Pd2Au2Sn (space group I4/mmm) was studied in DFT (PBEsol), where its density of states N(E) averaged over approximately E_F ± 0.2 eV equals 0.361 states/eV per atom, its direction-averaged ω_p equals 6.361 eV, its ω_p (basal plane) equals 6.903 eV, its c-axis unscreened plasma energy equals 5.107 eV, its directionally averaged resistivity–mean free path product equals 10.60 10⁻¹⁶ Ω m² and its in-plane ρλ product equals 9.022 10⁻¹⁶ Ω m². Within WC, In3SbS2 (space group Immm) (pressurized to 0.5 GPa) is found to have a density of states N(E) averaged over approximately E_F ± 0.2 eV of 0.294 states/eV per atom. Within rVV10, SnCd3Se2Te2 (space group R3m) (constrained to the SnGe3Se2Te2 lattice) is found to have a density of states N(E) averaged over approximately E_F ± 0.2 eV of 0.224 states/eV per atom. Within DFT (LDA), Sr3YO (space group Pm-3m) is found to have a density of states N(E) averaged over approximately E_F ± 0.2 eV of 0.938 states/eV per atom, a polycrystalline shear modulus in the Voigt-Reuss-Hill approximation of 17.46 GPa, an E_VRH of 45.11 GPa, a C11 of 45.89 GPa, a C12 of 31.16 GPa and a C44 of 30.73 GPa. ZrSe2 (space group P63/mmc) was studied in DFT (LDA), where its density of states N(E) averaged over approximately E_F ± 0.2 eV equals 0.336 states/eV per atom. Ni5Al3 (space group Cmmm) was studied in hybrid DFT (HSE06), where its density of states N(E) averaged over approximately E_F ± 0.2 eV equals 0.312 states/eV per atom. Within hybrid DFT (HSE06), CaNi2InZn2 (space group P-3m1) is found to have a density of states N(E) averaged over approximately E_F ± 0.2 eV of 0.309 states/eV per atom, a polycrystalline shear modulus in the Voigt-Reuss-Hill approximation of 29.72 GPa, an E_VRH of 77.35 GPa, a C11 of 139.3 GPa, a C12 of 66.78 GPa and a C13 of 39.62 GPa. Within DFT (PBEsol), IrCu3 (space group P-6m2) is found to have a density of states N(E) averaged over approximately E_F ± 0.2 eV of 0.646 states/eV per atom, a polycrystalline shear modulus in the Voigt-Reuss-Hill approximation of 78.42 GPa, an E_VRH of 209.5 GPa, a C11 of 361.2 GPa, a C12 of 184.9 GPa and a C13 of 125.6 GPa. Sn2PbSi (space group P3m1) (pressurized to 3 GPa) was studied in DFT (LDA), where its density of states N(E) averaged over approximately E_F ± 0.2 eV equals 0.139 states/eV per atom. Zr2Ni2Sn (space group Cmmm) was studied in DFT (LDA), where its density of states N(E) averaged over approximately E_F ± 0.2 eV equals 0.617 states/eV per atom. LaScNi2Sn2 (space group P-3m1) was studied in HISS, where its density of states N(E) averaged over approximately E_F ± 0.2 eV equals 0.296 states/eV per atom. BaSrPt (space group I4mm) (constrained to the BaSrCu lattice) was studied in hybrid DFT (HSE06), where its density of states N(E) averaged over approximately E_F ± 0.2 eV equals 0.518 states/eV per atom.